DFT results

Formula & Symmetry & Case & Theory & Remark & Result & lab value \\
\hline
silicon carbide & Pbca & - & an optimally tuned hybrid & - & calculated band gap 3.87 eV & SiC (6H, P63mc): band gap = 3.02 eV (298 K) \\
Zr5CTe3 & Pnma & - & DFT-PBEsol & - & formation energy -0.83 eV/atom & - \\
ordered InAs0.8P0.2 & Cm & - & the study of doping limits (r2SCAN, against HSE06's band edges) & - & n-type doping limit below the conduction-band bottom -1.24 eV; p-type doping limit above the valence-band top -0.51 eV & - \\
ScTc4Ge2 & P42/mnm & helium at an interstitial site & DFT-PBEsol & - & binding energy of one added He atom -2.18 eV; volume that one added He atom takes up 4.7 Å³; change of the cell's net moment with one He atom added 0.00 μB & - \\
Co2Ge3Te & P21/c & - & DFT-r2SCAN & - & density 7.40 g/cm³; energy above competing phases 101 meV/atom; cohesive energy 3.90 eV/atom; states at Fermi level 0.19 per eV per atom & - \\
Ga2SbAs & I-42d & - & r2SCAN+rVV10 & - & density 5.51 g/cm³; energy above competing phases 17 meV/atom; cohesive energy 3.29 eV/atom & - \\
BaCu13 & Fm-3c & - & DFT-r2SCAN & - & shear modulus 43 GPa; Young's modulus 115 GPa & - \\
MgAg3 & I4/mmm & - & DFT-r2SCAN & - & shear modulus 30 GPa; Young's modulus 81 GPa & - \\
NbIrSi(110) surface & F-43m & - & DFT-r2SCAN & - & work function 4.23 eV & - \\
LaCu7In6O14 & R-3 & - & DFT-HSE06 & - & magnetic moment 0.00 μB/atom & - \\
Mn2ZnC & P63/mmc & - & DFT-r2SCAN & - & volume 11.4 Å³/atom & - \\
TaIr2Ga2 & I4/mmm & - & DFT-r2SCAN & - & magnetic moment 0.00 μB/atom & - \\
calcium pyroarsenate & C2 & - & DFT-HSE06 & - & calculated least direct gap 5.74 eV & - \\
Ca4CdO5 & C2/m & - & DFT-r2SCAN & - & volume 23.6 Å³/atom & - \\
PdZn15Ge8Si8As32 & P-4 & - & r2SCANh & - & density 5.09 g/cm³; energy above competing phases 27 meV/atom & - \\
Mn5GaSi & P4/nmm & - & DFT-r2SCAN & - & volume 13.5 Å³/atom & - \\
PbVO4 & C2/c & element: O & r2SCAN+U & - & energy of a vacancy of O in a face 2.20 eV & - \\
WSi2N4 & P63/mmc & - & DFT-r2SCAN & - & density 6.71 g/cm³; energy above competing phases -74 meV/atom; cohesive energy 6.32 eV/atom & - \\
ZrNb2C2 & C2/m & - & DFT-r2SCAN & - & volume 13.9 Å³/atom & - \\
Ba3Ca3IrGa2 & P-62m & - & DFT-r2SCAN & - & largest atomic moment 0.22 μB; magnetisation 0.00 T; size of the spin polarisation at Fermi level 0.00 %; lead of parallel spins over the best other order -18 meV per magnetic atom & - \\
Sr3Cd2As2Se2 & R-3m & - & r2SCANh & - & volume 28.0 Å³/atom & - \\
Hf2W2AlC3 & P63/mmc & - & DFT-r2SCAN & - & calculated band gap 0.00 eV & - \\
CaPbBi2Mn4Al2O16 & Pm & - & r2SCAN+U+rVV10 & - & volume 12.0 Å³/atom & - \\
InAlO3 & R-3 & hydrogen at an interstitial site & a hydrogen-like model (on r2SCAN's band mass) & a hydrogen-like estimate & defect's donor level, below the conduction-band bottom 0.03 eV; defect's deepest level, from the nearer band edge 0.03 eV & - \\
Co4AlGe3(10-11) surface & R3 & - & DFT-r2SCAN & - & surface energy 1.49 J/m2 & - \\
gallium borate & P6322 & - & DFT-HSE06 & - & formation energy -2.14 eV/atom & - \\
Lu2Mg2Ga2HfGeO12 & Ibca & - & HSEsol & - & formation energy -2.84 eV/atom & - \\
Bi15NiTi15SbO56 & C2 & - & DFT-HSE06 & - & calculated band gap with spin-orbit coupling 1.65 eV & - \\
Sc4TiN4(001) surface & I4/m & - & DFT-r2SCAN & - & surface energy 1.37 J/m2 & - \\
WMo2O6 & P42/mnm & - & r2SCAN+U+rVV10 & - & bulk modulus 225 GPa & - \\
SbO(PO4) & C2/c & - & DFT-HSE06 & - & complexity factor of the electrons in HSE06 1; electron mass in HSE06, in the lightest direction 0.52 mₑ; electron mass in HSE06, in the heaviest direction 0.71 mₑ; least vertical distance from the electrons' band to the next, near its edge, in HSE06 2.58 eV; assured complexity factor of the electrons in HSE06 1; assured density-of-states mass of the electrons in HSE06 0.61 mₑ & - \\
TlHfO(AsO4) & Pna21 & - & DFT-HSE06 & - & calculated least direct gap 5.19 eV; calculated band gap with spin-orbit coupling 4.95 eV & - \\